Simulation summary

tetragonal ZrCoGa$_{5}$ [P4/mmm] / r2SCAN / elastic shear modulus 64.0 GPa / tensile modulus 163 GPa / Poisson ratio (ν) 0.27 / D$_{calc}$ 7.48 g/cc / modulus of hydrostatic compression 119 GPa / universal anisotropy 0.16
monoclinic PbMgSn$_{2}$Cl$_{8}$ [P2/m] / HSE06 / computed minimum vertical gap between the valence and conduction bands 3.78 eV / computed band gap with SOC 3.21 eV / computed SOC-corrected minimum direct gap 3.21 eV
orthorhombic Ca$_{7}$Sn$_{3}$N$_{2}$ [Cmmm] / r2SCAN / color coordinate L* 69 / a* value -1 / CIE b* -1 / chroma C* 1
orthorhombic C$_{10}$H$_{10}$Br$_{2}$CdN$_{2}$S$_{2}$ [Fdd2] / r2SCAN+rVV10 / ΔE$_{f}$ -0.1 eV atom⁻¹
rhombohedral NbS$_{2}$ [R$\bar{3}$m] / r2SCAN+rVV10 / partial DOS of Nb 4d states at E$_{F}$ per eV and Nb atom 1.37 / partial DOS of S 3p states at E$_{F}$ per eV and S atom 0.24
Ti3Rh2IrGa3 [P-62m] / r2SCAN / color coordinate L* 77 / a* value -1 / CIE b* 4 / chroma C* 4
rhombohedral ordered Zr$_{0.75}$Ti$_{0.25}$Se$_{2}$ [R$\bar{3}$m] / r2SCAN+rVV10 / K/μ 1.99 / longitudinal elastic wave velocity (v$_{l}$) 3.29 km s⁻¹ / transverse acoustic velocity 1.80 km s⁻¹ / Debye sound velocity v$_{D}$ 2.01 km s⁻¹ / T$_{D}$ 203 K / κ$_{min}$ 0.44 W/(m·K)
CsLaMgTe3 [Cmcm] / r2SCAN+rVV10 / nearest-neighbour bond length d(Mg–Te) 2.77 angstrom / nearest-neighbour bond length d(La–Te) 3.24 angstrom / nearest-neighbour bond length d(Cs–Te) 3.83 angstrom
monoclinic YCuZn [C2/m] / r2SCAN / elastic constant C$_{44}$ 31.9 GPa / elastic constant C$_{55}$ 31.6 GPa / elastic constant C$_{66}$ 18.6 GPa / elastic constant C$_{15}$ 9.5 GPa / elastic constant C$_{25}$ 13.5 GPa / elastic constant C$_{35}$ -9.2 GPa
orthorhombic Na$_{2}$CaMoF$_{8}$ [Pmmm] / r2SCAN+U / E_above_hull 40 meV/atom / D$_{calc}$ 3.73 g/cc
triclinic C$_{17}$H$_{14}$Cu$_{2}$I$_{2}$NP [P$\bar{1}$] / r2SCAN+rVV10 / nearest-neighbour bond length d(Cu–I) 2.56 angstrom
hexagonal MgZr$_{5}$Al$_{3}$ [P6$_{3}$/mcm] / r2SCAN / ε$_{1}$ at 633 nm 7.4 / imaginary part of the dielectric function at 633 nm 21
monoclinic Rh$_{3}$SnTe$_{5}$ [P2/m] / r2SCAN / Te 5s electron count per atom (filled states) 1.8 / occupied Te 5s band centre relative to E$_{F}$ -12.34 eV / Te 5p electron count per atom (filled states) 4.0 / occupied Te 5p band centre relative to E$_{F}$ -4.17 eV
NpCuAsH [P4/nmm] / r2SCAN / total magnetic moment per atom 0.0 μB/atom
monoclinic Tl$_{2}$MgSn$_{2}$S$_{6}$ [C2/m] / r2SCAN+rVV10 / computed SOC-corrected minimum direct gap 1.35 eV
orthorhombic Ca$_{11}$Au$_{4}$Sn$_{9}$ [Cmmm] / r2SCAN / computed band gap 0.0 eV